First-principles data

calcium gold aluminum germanide CaAuAl4Ge2 (space group #166), neutral point defect C_{i}, 32-atom cell by HSE06 hybrid DFT => DOS within ~0.4 eV of EF 0.193 states/eV per atom
WTiMo2Se7S (space group #1), middle pair by HSE06+D3(BJ) => DOS within ~0.4 eV of EF 0.194 states/eV per atom
ZrSn3S5BrTe2 (space group #1), middle pair by HSE12 => DOS within ~0.4 eV of EF 0.191 states/eV per atom
Zr-V-Mn compound Zr2V3Mn (space group #166), point defect Nb_{Zr}, 1 in 8 by r²SCAN+rVV10+SOC => DOS within ~0.4 eV of EF 0.990 states/eV per atom
titanium rhodium arsenide TiRhAs (space group #62), point defect Hf_{Ti}, 1 in 8 by HISS (remark: doubtful: the average over energy may be far from the value at the Fermi level itself, and can even change the other way) => DOS within ~0.4 eV of EF 0.185 states/eV per atom
Ti-Ir-Al compound TiIr2Al8 (space group #71), point defect Ru_{Ir}, 1 in 6 by GGA-PBEsol => DOS within ~0.4 eV of EF 0.382 states/eV per atom
Mg-Hf-Al compound MgHf12Al3 (space group #123) by r2SCAN meta-GGA => DOS within ~0.4 eV of EF 0.773 states/eV per atom
MgTi2Pt2CuZn2 (space group P-4m2) by WC => DOS within ~0.4 eV of EF 0.548 states/eV per atom